{"formula": "W2VMoSi8", "sg": "P-1, no. 2", "xc": "r²SCAN", "density of states within about 0.4 eV of the Fermi energy [states/eV per atom]": 0.236}
{"formula": "InAl5N6", "sg": "P31m, no. 157", "xc": "HSE", "calculated largest Eg near the Fermi energy [eV]": 4.389, "calculated ε(lowest unoccupied) − ε(highest occupied) [eV]": 4.389}
{"formula": "BaPbTi2O6", "sg": "I4mm, no. 107", "case": "neutral Ba self-interstitial (Ba(i)), 30-atom cell", "xc": "GGA-PBEsol", "calculated largest Eg near the Fermi energy [eV]": 1.304, "calculated ε(lowest unoccupied) − ε(highest occupied) [eV]": 0.000}
{"formula": "HfTi3O8", "sg": "Immm", "xc": "PBEsol0", "remark": "doubtful: it includes the strain energy of another functional's geometry", "formation energy referenced to the P42/mnm phases of TiO2 and HfO2 [meV atom⁻¹]": 21.49}